Computed values

[HSE06] silicon carbodiimide nitride (Si2CN4) (#41), H(i) center (remark: a lower state may be missing): highest stable charge = 1 e, lowest stable charge = -1 e
[HSE06] Al substituting for Se in free-standing monolayer 2H-MoSe2: highest stable charge = 1 e, lowest stable charge = -1 e